Calculated properties

bare Co(0001) slab, surface Co atom (bonded to 9 Co, and to 2 C and Co of the adsorbate; 0.3 Å above the adsorbate-free surface's top heavy atom) beside reacted CoCp2 (split into C10H8Co (on Co) and 2 × H (on Co)), coverage 1.19 per nm² by RPBE ΔSCF on r²SCAN+rVV10 geometries (remark: its lab check passed, but had no case like this; its calibration, in a metal, may not carry over; other products may be lower; about the mean of a spin-split line) -> core-level Co 2p3/2 binding energy (from the Fermi level, calibrated to one measured line) 778.04 eV
bare CoSi2(111), ending in a Si-Co-Si trilayer, surface Co atom (bonded to 7 Si, and to Si of the adsorbate; 0.5 Å below the adsorbate-free surface's top heavy atom) beside intact adsorbed SiCl2, coverage 0.91 per nm² by r²SCAN ΔSCF on r²SCAN+rVV10 geometries (remark: its lab check passed, but had no case like this; its calibration, in a metal, may not carry over) -> core-level Co 2p3/2 binding energy (from the Fermi level, calibrated to one measured line) 778.56 eV